Q: What does r²SCAN molecular dynamics give for the recoil ejection of Mo from the surface of initially bare Mo(110), then modified (added Cl: 4.8 per nm²) (kick along the outward normal to the Mo atom, which has 10 Mo-Mo and 2 Mo-Cl bonds to the surface and lies 1.82 Å below the highest atom, 0.84 nm² cell at 0 K, one trajectory after a recoil of 9.989 eV)?
A: The net upward shift of the molybdenum atom 13.31 fs into the trajectory is 0.58 angstrom, the net upward shift of the molybdenum atom 25.01 fs into the trajectory is 1.02 angstrom, the net upward shift of the molybdenum atom 42.11 fs into the trajectory is 1.55 angstrom, the net upward shift of the molybdenum atom 62.17 fs into the trajectory is 2.07 angstrom, the net upward shift of the molybdenum atom 85.78 fs into the trajectory is 2.58 angstrom and the net upward shift of the molybdenum atom 112.5 fs into the trajectory is 3.06 angstrom.

Q: What does r2SCAN give for an O atom (bonded to 3 In, 1 Ga and 1 Zn at 1.97 to 2.60 Å) in amorphous multicomponent oxide with In, Ga and Zn cations in a mole ratio of 4:1:1 (quenched structure 5, no defects) (remark: such values missed their lab check; a learned potential made the glass)?
A: The C_Q(¹⁷O) is 1.83 MHz and the η_Q is 0.68.

Q: What does HSE06 ΔSCF give for an N atom (bonded to 1 O at 1.48 Å and 3 Ga at 1.95 to 1.99 Å; 0.0 Å from the defect's centre; 0.9 Å into the GaN from the interface at the N face (000-1) of GaN) at an N dangling bond (backed by three Ga) (charge +1; 0.9 Å into the GaN from the interface at the N face (000-1) of GaN) in a stack of HfO2/GaN(0001) interface (remark: atoms' shifts narrowly missed their lab check; one small model of the interface; the defect has rebonded away from its first site)?
A: The E_B(N 1s) − ⟨E_B⟩(N 1s inside defect-free GaN) is 1.70 eV.

Q: What does LAK ΔSCF on r²SCAN geometries give for the O atom (of those within 4 Å) whose 1s level changes most at an O vacancy (charge 0) in reduced-density amorphous InGaZnO4 (ρ = 5.53 g cm⁻³) (remark: not checked against measurements; a learned potential made the glass; some sites may ionize in a larger cell; some sites include a lasting rearrangement of the glass)?
A: The mean O 1s core-level binding-energy shift over 32 sites (relative to the O mean in the defect-free film) is -0.10 eV, the O 1s core-level binding energy shift relative to the O average in the defect-free film (minimum over 32 sites) is -1.14 eV, the shift in O 1s core-electron binding energy (ΔCEBE) from the O average of the film without defects, maximum of 32 sites is 1.24 eV, the site-to-site variation (1σ) in the O 1s core-level shift across 32 sites is 0.56 eV and the average O 1s BE shift for the 5 sites with 2 In and 1 Ga nearest neighbors (vs. the O mean in the defect-free film) is -0.19 eV.

Q: What does r²SCAN+rVV10 give for the etch step (*N)2(*NH)Si(NH2) + HF(g) → (*N)(*NH)SiF(NH2) + *NH (HF breaking the Si-N back bond (to *N), with a neighbouring group of the surface as the proton's relay) on a-Si3N4 surface model with 4.3 NH2 sites and 4.3 NH sites per nm² (scission of the 1.85 Å bond at the Si with starting Si-N bonds of 1.71, 1.71, 1.81 and 1.85 Å, in-plane cell area 1.16 nm²) (remark: one patch of a glass that a learned potential made; one site of one small amorphous model; the surface is metastable, as it has a lower form)?
A: The calculated gap between the highest occupied and lowest unoccupied levels of the thin slab before reaction, including surface states is 3.74 eV.

Task: estimate the RPBE//r²SCAN+rVV10 result for the reaction GeH3SiH3(g) + H* → GeH3* + SiH4(g) (exchange with a surface group; the molecule's Ge atom gives one of its own H atoms to the leaving group, and takes the surface's) at a surface Si atom on hydrogen-covered Si(001) with a (2×1) reconstruction (2.36 nm² supercell) (remark: not checked against measurements).
Answer: barrier height ΔE‡ referenced to the adsorbed reactant state 1.28 eV, energy of the transition state with respect to the infinitely separated reactants 1.65 eV, reverse energy barrier from the product state before desorption 1.61 eV and largest energy rise from any state to any later state along the reaction coordinate, including product desorption 1.65 eV

Q: What does DD-RSH-CAM give for the Pt_Mg defect in orthorhombic ordered Mg0.5Zn0.5O (space group #26) (ordered alloy)?
A: The photoluminescence linewidth at room temperature for recombination of a valence-band hole with the defect in charge state 0 is 0.65 eV.

Task: estimate the r²SCAN+rVV10 result for a surface Ta atom (bonded to 5 O, and to Cl of the adsorbate; 1.9 Å below the adsorbate-free surface's top heavy atom) beside intact adsorbed HfCl4 on amorphous Ta2O5 with 4.7 OH per nm² (coverage 0.79 per nm²) (remark: one small patch, and a learned potential made the glass; the surface is metastable, as it has a lower form).
Answer: shortest Ta–O bond length 1.87 angstrom, largest bond length d(Ta–O) 2.12 angstrom and Ta–Cl(ads) bond length 2.62 angstrom

Q: What does r²SCAN+rVV10 give for a surface Al atom (bonded to 3 O, and to 2 O of the adsorbate; 0.5 Å below the adsorbate-free surface's top heavy atom) beside reacted acetylacetone (enol) (split into C5H7O2 (on Al) and H (on O)) on bare amorphous Al2O3 (coverage 0.90 per nm²) (remark: one small patch, and a learned potential made the glass; other products may be lower)?
A: The shortest Al–O bond length is 1.74 angstrom, the largest bond length d(Al–O) is 1.95 angstrom, the shortest Al–O bond length to the adsorbate is 1.81 angstrom and the longest surface–adsorbate Al–O bond is 1.87 angstrom.

Task: estimate the r²SCAN+rVV10 result for a Si atom (bonded to 2 H and 2 N) of intact adsorbed SiH2(NEt2)2 on bare Ru(0001) surface (areal coverage of 0.63 per square nanometer) (remark: at best metastable, as a reacted form is lower).
Answer: d_Si-H 1.48 angstrom, shortest Si–N bond length 1.72 angstrom, largest bond length d(Si–N) 1.74 angstrom and height h above the top non-H atom of the adsorbate-free slab 4.6 angstrom

Task: estimate the LAK on r²SCAN geometries result for an O atom (bonded to 3 In; 3.71 Å from the defect) at interstitial H (charge -1; as a hydroxyl; nearest metals In at 2.4 Å, In at 2.6 Å, In at 2.6 Å, In at 2.9 Å and In at 2.9 Å) in a-In2O3 (remark: such values missed their lab check; a learned potential made the glass; it may ionize in a larger cell; metals trap two of the electrons, and in HSE06 such forms are almost never as stable as charge +1; includes a lasting rearrangement of the glass).
Answer: C_Q(¹⁷O) 4.92 MHz

Q: What does r²SCAN+rVV10 give for Cl/Au(111) with 20.6 Cl atoms nm⁻² adsorbed on the originally clean surface (0.87 nm² surface cell) (remark: a lower structure may exist; a rebuilt layer, which a real surface needn't reach; this method missed its lab check on level shifts)?
A: The WF is 6.87 eV and the ΔWF vs. unmodified surface is 1.60 eV.

Task: estimate the rev-vdW-DF2 result for the reaction Al(CH3CH(CH2)CH3)2(EtCp)* → Al(CH3CH(CH2)CH3)2* + (EtCp)* on Al/Ru-terminated RuAl(110) (remark: this method missed its lab check; an adsorbate's ring lies on the surface, and has nearly left its metal).
Answer: barrier height from the adsorbed reactant to the transition state 0.23 eV

Q: What does r²SCAN+rVV10 give for an Al atom (in C2H6Al; bonded to 2 C, and to 2 O of the surface) of the adsorbed product of the step AlMe3 → AlMe2* + Me* on bare TiO2 rutile (110) surface (areal coverage of 0.87 per square nanometer) (remark: the product may have lower forms)?
A: The shortest Al–C bond length is 1.95 angstrom, the largest bond length d(Al–C) is 1.98 angstrom, the d_min(Al_ads–O_surf) is 1.87 angstrom, the max. Al-O bond length (adsorbate-substrate) is 1.88 angstrom and the height h above the top non-H atom of the adsorbate-free slab is 1.3 angstrom.

Task: estimate the PBEsol ΔSCF on r²SCAN+rVV10 geometries result for a surface O atom (bonded to Si, and to Cu of the adsorbate; 0.2 Å below the adsorbate-free surface's top heavy atom) beside the adsorbed product of the step O-H* + Cu(acac)2 → O-Cu(acac)* + Hacac on low-cristobalite SiO2 (101) facet terminated by single silanols at 4.9/nm² (areal coverage of 0.61 per square nanometer) (remark: its lab check passed, but had no case like this; the product may have lower forms).
Answer: O 1s core ionization energy (relative to the vacuum level of the surface with no adsorbate, calibrated using one experimental peak) 536.12 eV and O 1s binding energy shift relative to the substrate peak -1.82 eV

Q: What does ωB97M-V/SMD//B3LYP-D4 give for the first transition state in the aqueous cleavage of the Si-O bond of Si(OH)3-OTi(OH)3 (a cluster model of a silicate of Ti) by OH⁻ (3 further explicit waters, etchant at 1 mol/L, associative path; at this point: Si-O forms and H transfer)?
A: The Wiberg bond order between the central Si and the leaving O is 0.69, the IAO charge on the central Si atom is 1.87 e, the partial charge on the leaving oxygen from intrinsic atomic orbital analysis is -0.89 e and the Wiberg bond order of the Si–O bond being formed is 0.40.